Computed values

orthorhombic SiSe in Pnma / AFQMC on cohesion (against r²SCAN+rVV10) / ΔE_coh (AFQMC − DFT) -0.04 eV/atom
tetragonal CuCd₂GaTe₄ in I4̄ / HSE06 / calculated smallest direct gap 1.26 eV / calculated density 5.77 g/cm^3 / energy relative to competing phases 12 meV atom⁻¹